Simulation summary

1. BiTh in Pm$\bar{3}$m: optB86b-vdW C$_{44}$ 35.82 GPa, ν$_{VRH}$ 0.330, longitudinal sound speed in the polycrystalline material 3.138 km/s, S-wave velocity of the polycrystalline material 1.580 km/s, elastic Debye temperature θ$_{D}$ 169.8 K
2. PdAu6Al in P4/mmm: EAM (force field) C$_{44}$ 42.92 GPa, highest phonon frequency at q = 0 for the cell used in the calculation 216.3 cm-1, ν$_{VRH}$ 0.408, longitudinal sound speed in the polycrystalline material 3.414 km/s, S-wave velocity of the polycrystalline material 1.345 km/s, elastic Debye temperature θ$_{D}$ 177.6 K